{"formula": "MnIn2SnO6", "sg": "R3", "case": "V_Mn^{×} center, 40 atoms per supercell", "xc": "PBEsol", "density of states within about 0.4 eV of the Fermi level [states/eV per atom]": 0.168, "spin polarisation near the Fermi level [%]": 94.97, "net spin moment of the cell [μB]": 12.97, "largest spin moment on one atom [μB]": 3.636}
{"formula": "ZnO", "sg": "Pbca", "case": "(001) surface, 8.4 Å film", "xc": "r2SCAN", "ionization energy [eV]": 6.1, "measured": "ZnO (P63mc): ionisation energy 7.82 eV (photothreshold)"}